## Pt4Mg5Ga (C2/m)
SG4 results
remark: doubtful: it includes the strain energy of another functional's geometry
mixing energy relative to Pt2Mg3 and Pt2Ga3 in the P-3m1 structure: -16.22 meV atom⁻¹